* TiGeO4 (Cmmm): PBEsol (remark: doubtful) static permittivity 65.5
* InNi3 (I4/mmm): PBEsol mean Fermi velocity 2.395 10⁵ m/s, Drude plasma energy (mean over directions) 4.333 eV, Drude plasma energy (in the basal plane) 3.925 eV, Drude plasma energy (along c) 5.052 eV, resistivity times mean free path, ρλ (mean over directions) 9.183 10⁻¹⁶ Ω m², resistivity times mean free path, ρλ (in the basal plane) 11.12 10⁻¹⁶ Ω m²